HSE06 hybrid DFT run on monoclinic lanthanum dititanate, F_O defect, site 2a at 0.4 0.76 0.06 (remark: further charges may be stable) finished: full width at half maximum of the emission band at room temperature for hole capture at charge 0 = 0.71 eV
r2SCAN with HSE06 band edges run on Ba2TmNbO6 (Fm-3m), N on O's site (remark: further charges may be stable) finished: PL FWHM (300 K, electron capture, initial charge 0) = 0.70 eV
r2SCAN with HSE06 band edges run on huntite-type neodymium gallium borate, Nd_Ga defect finished: PL FWHM (300 K, electron capture, initial charge +1) = 0.86 eV
r2SCAN with HSE06 band edges run on tetragonal Al1 Bi1 Ni2 Ti2 (I4̄2d), v_Al defect finished: PL FWHM (300 K, electron capture, initial charge +2) = 0.17 eV